Simulation summary

formula & system & theory & remark & trap energy above the valence band of 1L MoS$_2$, -1/-2 transition [eV] \\
\hline
interstitial O near the interface of amorphous Al2O3 on monolayer MoS2 & 0.4 Å into the monolayer MoS2 from interface 1, bonded to 1 S at charge 0, bonded to 2 Al + 1 H at charge -2 & HISS & one site in one model; a metastable level in HSE06; the defect moves or rebonds away from this site; its depth differs with its charge; the same calculation in HSE06 missed its lab check & 1.37 \\